With PBEsol ΔSCF on r2SCAN+rVV10 geometries, we obtain for a surface Cu atom (bonded to 9 Cu, and to O of the adsorbate; 0.1 Å above the adsorbate-free surface's top heavy atom) beside intact adsorbed EtCOOH on bare Cu(111) (coverage 1.14 per nm²) (remark: its lab check passed, but had no case like this) a core-level Cu 2p3/2 binding energy (from the Fermi level, calibrated to one measured line) of 932.48 eV and a core-level Cu 2p3/2 binding-energy shift (relative to the substrate's own line) of -0.33 eV.